{"formula": "HfNiGeSi", "sg": "Pm", "case": "-1.2% biaxial strain in the (001) plane", "xc": "PBEsol", "remark": "doubtful", "E(ε) − E(0) [meV/atom]": 2.602}